First-principles data

amorphous Si3N4 with 4.3 NH2/nm² and 4.3 NH/nm², band of the symmetric N-H stretch of hydrogen-bonded NH2 bonded to Si (one mode per cell) at the reacting site after the step N-H* + Hf(NMe2)4 → N-Hf(NMe2)3* + HNMe2, cell covering 1.2 square nanometres by r²SCAN+rVV10 (remark: not checked against measurements; one small patch, and a learned potential made the glass; the product may have lower forms) => infrared intensity (per cell, field normal to the surface) 0.9 km/mol
bare amorphous InGaZnO4, band of the antisymmetric Zn-O stretch of O bonded to Al and two Zn (one mode per cell) at the reacting site after the step AlMe2* → AlMe* + Me* (earlier: AlMe3 monomer dissociates at its bond to Me), 1.2 nm² cell by DFT (PBEsol) (remark: not checked against measurements; one small patch, and a learned potential made the glass; the product may have lower forms; rough, from few k-points) => infrared intensity (per cell, summed over both in-plane directions) 190 km/mol
H-terminated Si(110) (apart from the reaction site), band of the bend of GeH bonded to Ge and two Si (2 modes per cell) at the reacting site after the step PH3(g) → PH2* + H* (at two bonded surface atoms (bare Ge and bare Ge)), cell covering 1.3 square nanometres by rev-vdW-DF2 (remark: not checked against measurements; the product may have lower forms) => infrared intensity (per cell, field normal to the surface) 1.2 km/mol
α-cristobalite SiO2(101) with 4.9 single silanols per nm², band of the O-H stretch of weakly hydrogen-bonded OH bonded to Si (the highest in wavenumber of 3 such; one mode per cell) at the reacting site after the step O-H* + HfCp2Cl2 → O-Hf(C5H5)2Cl* + HCl, 1.6 nm² cell by r²SCAN+rVV10 (remark: not checked against measurements; the product may have lower forms) => infrared intensity (per cell, field normal to the surface) 62 km/mol
AlN(10-10), with one OH on each top Al and one H on each top N, band of the bend of OH bonded to Al and Hf (the lower in wavenumber of 2 such; one mode per cell) at the reacting site after the step O-H* + HfCl4 → O-HfCl3* + HCl, 0.9 nm² cell by HSE06-D3(BJ) (remark: not checked against measurements; this method's intensities are noisy here, and weak ones by twofold or more; the product may have lower forms; less sure, as it couples to atoms that were held) => infrared intensity (per cell, field normal to the surface) 0.0 km/mol
Si0.5Ge0.5(100)-(2×1), with one H on each dimer atom, band of the antisymmetric C-H stretch of CH3 bonded to N (the lower in wavenumber of 2 such; 5 modes per cell) at the reacting site after the step Si-H* + Hf(NEtMe)4 → Si-Hf(NEtMe)3* + HNEtMe, 1.2 nm² cell by DFT (PBEsol) (remark: not checked against measurements; one random arrangement of the alloy; the product may have lower forms) => infrared intensity (per cell, field normal to the surface) 25 km/mol
pristine Ru(0001), band of the skeletal bend at C bonded to O and W (mixed with the skeletal bend at W bonded to five C and four Ru; the higher in wavenumber of 2 such; 5 modes per cell) at the reacting site before the step W(CO)5* → W(CO)4* + CO* (earlier: W(CO)6 dissociates at its bond to CO), cell covering 1.0 square nanometres by r²SCAN+rVV10 (remark: not checked against measurements) => infrared intensity (per cell, field normal to the surface) 26 km/mol
Ir(111), with a quarter layer of O in fcc hollows (2×2), band of the bend of CH bonded to two C and Ru (mixed with the C-C stretch of CH bonded to two C and Ru; the 2nd highest in wavenumber of 7 such; one mode per cell) at the reacting site after the step RuCp2 → C10H9Ru* + H* (RuCp2 dissociates at a C-H bond of a ring), 1.0 nm² cell by DFT (PBEsol) (remark: not checked against measurements; the product may have lower forms) => infrared intensity (per cell, field normal to the surface) 0.0 km/mol
H-passivated Ge(111) surface with one H bonded to each top-layer Ge, band of the symmetric C-H stretch of CH3 bonded to Si (3 modes per cell) at the reacting site after the step Ge-H* + SiMe3(NMe2) → Ge-SiMe3* + HNMe2, cell covering 1.2 square nanometres by DFT (PBEsol) (remark: not checked against measurements; the product may have lower forms) => infrared intensity (per cell, field normal to the surface) 6.4 km/mol
hydroxylated monoclinic HfO2(001), with 7.6 bridging OH per nm², band of the antisymmetric Hf-O stretch of O bonded to three Hf (mixed with the skeletal bend at Hf bonded to three Cl and three O; the lower in wavenumber of 2 such; one mode per cell) at the reacting site before the step O-H* + O-HfCl3* → (O)2HfCl2* + HCl (earlier: HfCl4 binds at O-H and loses Cl as HCl; one surface proton had also moved), 1.1 nm² cell by rev-vdW-DF2 (remark: not checked against measurements; less sure, as it couples to atoms that were held) => infrared intensity (per cell, field normal to the surface) 15 km/mol
pristine Mo(110), band of the symmetric Mo-F stretch of F bonded to three Mo (one mode per cell) at the reacting site before the step WF5* → WF4* + F* (earlier: WF6 dissociates at its bond to F), cell covering 1.1 square nanometres by rev-vdW-DF2 (remark: not checked against measurements) => infrared intensity (per cell, field normal to the surface) 1.9 km/mol
zinc-blende ZnS(110) with 1 ML of H2S (one per surface Zn), one-third dissociated into SH and H, band of the S-H stretch of hydrogen-bonded SH2 bonded to Zn (one mode per cell) at the reacting site after the step S-H* + HfCl4 → S-HfCl3* + HCl, cell covering 1.2 square nanometres by r²SCAN+rVV10 (remark: not checked against measurements; the product may have lower forms) => infrared intensity (per cell, field normal to the surface) 31 km/mol